First-principles data

Crystal  Case  Functional  Remark  ΔS_ads (harmonic, 250 °C, 1 bar) [J/(mol K)]
amorphous HfO2 with 6.7×10¹⁴ OH/cm²  MoOCl4 adsorbed, 1.19 nm² surface unit cell  r2SCAN+rVV10  includes a rearrangement of the surface; one patch of a glass that a learned potential made  -189
methylated amorphous SiO2 (a model of SiOCH), with 2.8 Si-CH3 and 1.4 OH per nm², carrying the product of Mo(CO)6 → Mo(CO)5* + CO  H2 adsorbed, 1.45 nm² surface unit cell  r2SCAN+rVV10  one patch of a glass that a learned potential made; the slab may have a lower form  -67